{"compound": "NbOBr2", "space_group": "C2", "system": "sheet, 1 layer", "method": "mTASK", "CBM depth below vacuum [eV]": 4.35}
{"compound": "NbSe₂Br₂", "space_group": "#12", "system": "2D slab, 1 layer", "method": "HSE06+D3", "CBM depth below vacuum [eV]": 3.76}
{"compound": "potassium biselenite", "space_group": "#2", "system": "(0 0 1) slab, 11.7 Å film", "method": "HSE06", "CBM depth below vacuum [eV]": 0.53}
{"compound": "GaAl2As3", "space_group": "P3m1", "system": "(11-20) surface, 8.0 Å film", "method": "MS2", "CBM depth below vacuum [eV]": 4.12}
{"compound": "MgCd2ZnSe4", "space_group": "P3m1", "system": "(11-20) surface, 6.3 Å film", "method": "r2SCAN", "CBM depth below vacuum [eV]": 3.65}
{"compound": "NbSe₂I₂", "system": "neutral Se vacancy (site 1 of 2) in a sheet, 30-atom cell", "method": "SCAN+rVV10", "remark": "doubtful", "CBM depth below vacuum [eV]": 4.06}
{"compound": "ordered GeS₀.₅Te₀.₅", "space_group": "#11", "system": "(1 0 0) slab, 11.5 Å film", "method": "TASK", "CBM depth below vacuum [eV]": 3.08}
{"compound": "Ca2HfPbO6", "space_group": "P21/c", "system": "(010) surface, 11.6 Å film", "method": "r²SCAN+rVV10", "CBM depth below vacuum [eV]": 4.11}
{"compound": "ZrW2O8", "space_group": "P-3m1", "system": "sheet, 2 layers", "method": "LDA", "CBM depth below vacuum [eV]": 5.90}
{"compound": "ordered In₀.₄Al₀.₆P", "space_group": "#160", "system": "(112̄0) slab, 4.0 Å film", "method": "PBEsol+D3(BJ)", "CBM depth below vacuum [eV]": 3.82}
{"compound": "KGeO6I", "space_group": "P312", "system": "(11-20) surface, 5.0 Å film", "method": "r2SCAN", "CBM depth below vacuum [eV]": 4.49}
{"compound": "Ca2ZrSnS6", "space_group": "P21/c", "system": "(010) surface, 7.0 Å film", "method": "PBEsol", "CBM depth below vacuum [eV]": 4.63}
{"compound": "ordered ZnSn₀.₅Ge₀.₅As₂", "space_group": "#82", "system": "(1 0 0) slab, 5.7 Å film", "method": "BEEF-vdW", "CBM depth below vacuum [eV]": 4.86}
{"compound": "InSb3S6", "space_group": "Cmc21", "system": "sheet, 2 layers", "method": "TASK", "CBM depth below vacuum [eV]": 3.86}
{"compound": "ScAlN2", "system": "(001) film, about 8 Å thick ({100} on the underlying cubic axes), with Y for the outermost Sc", "method": "HSE12", "CBM depth below vacuum [eV]": 1.52}
{"compound": "SnGeBi4Te8", "system": "Sb substituting for Bi (site 1 of 2) in a sheet, 25% Sb", "method": "LDA", "CBM depth below vacuum [eV]": 4.47}
{"compound": "In2HfO5", "system": "(001) film, about 11 Å thick (on the ordered crystal's own axes)", "method": "HSE06", "CBM depth below vacuum [eV]": 3.48}
{"compound": "Pb2SnSTe2", "space_group": "P3m1", "system": "(11-20) surface, 8.8 Å film", "method": "HISS", "CBM depth below vacuum [eV]": 3.48}
{"compound": "RbKCaH4", "space_group": "I4mm", "system": "(100) surface, 11.0 Å film", "method": "TPSS", "CBM depth below vacuum [eV]": 0.74}
{"compound": "ZnSn₂O₃", "space_group": "#31", "system": "2D slab, 1 layer", "method": "HLE16", "CBM depth below vacuum [eV]": 3.23}
{"compound": "B2 caesium hydride", "system": "(1 1 0) slab, 10.5 Å film", "method": "HSE06", "remark": "doubtful: the cell, or its vacuum, may be too small for this result", "CBM depth below vacuum [eV]": 0.66}
{"compound": "cubic rubidium hexaiodopalladate(IV)", "system": "(1 1 1) slab, 6.4 Å film", "method": "BLYP", "CBM depth below vacuum [eV]": 4.97}
{"compound": "In4AlP2Sb3", "space_group": "Cm", "system": "(010) surface, 8.7 Å film", "method": "HISS", "CBM depth below vacuum [eV]": 3.71}
{"compound": "BiHgAs", "space_group": "#156", "system": "(112̄0) slab, 4.1 Å film", "method": "LDA", "CBM depth below vacuum [eV]": 4.36}
{"compound": "Ag2CdSiS2Se2", "space_group": "Fmm2", "system": "(110) surface, 14.1 Å film", "method": "r2SCAN", "CBM depth below vacuum [eV]": 5.06}
{"compound": "Ag₂MgSiSSe₃", "space_group": "#8", "system": "(0 1 0) slab, 8.1 Å film", "method": "PBEsol", "CBM depth below vacuum [eV]": 4.17}
{"compound": "ordered AlAs₀.₅Sb₀.₅", "space_group": "#156", "system": "(112̄0) slab, 8.3 Å film", "method": "HSE12", "CBM depth below vacuum [eV]": 3.55}
{"compound": "GaCdSbTe", "space_group": "#160", "system": "(112̄0) slab, 8.8 Å film", "method": "WC", "CBM depth below vacuum [eV]": 3.87}
{"compound": "titanium orthosilicate", "space_group": "#113", "system": "(1 0 0) slab, 6.6 Å film", "method": "r2SCAN", "CBM depth below vacuum [eV]": 5.46}
{"compound": "SbSeCl", "space_group": "P3m1", "system": "sheet, 2 layers", "method": "TASK", "remark": "doubtful", "CBM depth below vacuum [eV]": 3.81}
{"compound": "Hg₃BeS₄", "space_group": "#121", "system": "(1 0 0) slab, 11.2 Å film", "method": "N12", "CBM depth below vacuum [eV]": 5.23}
{"compound": "Cd3SSeTe", "space_group": "P63mc", "system": "(10-10) surface, 11.3 Å film", "method": "HSE06", "CBM depth below vacuum [eV]": 4.09}